Computed values

vapor-phase oxidative addition (OA) step CuCl + H<sub>2</sub>O → CuH(OH)Cl by ωB97X-D3(BJ) (remark: a species has a lower, rearranged form; a species is a high-lying triplet, not what would really form) → O-H distance (broken bond, in the product) 2.71 Å, O-H Mayer bond order (broken bond, in the product) 0.05, Cu-O distance (new bond in the product) 1.76 Å, Cu-O Mayer bond order (new bond in the product) 1.00, Cu-H distance (new bond in the product) 1.62 Å, Cu-H Mayer bond order (new bond in the product) 0.61